When trigonal F6KLiRh (space group P312, No. 149) is calculated with B1WC, the calculated largest E_g near the Fermi energy is 2.238 eV, the calculated gap between the highest occupied and lowest unoccupied levels is 1.808 eV and the max. atomic spin moment m_s is 0.762 μB.
We ran HSE06 hybrid DFT on a Mn_Nb center in monoclinic wolframite scandium orthoniobate (1 out of 4) and found that its unit-cell parameter a is 4.778 Å, its lattice constant b is 5.591 Å, its c lattice constant is 5.069 Å, its avg. dopant–NN distance (6 neighbors) is 1.883 Å and its volume change per atom is -2.433 %.